Task: estimate the GGA-PBEsol result for Ga2AlSbAs2 in Cm.
Answer: energy of mixing from Ga2AlSb3 and Ga2AlAs3 in the Cm structure 17.46 meV/atom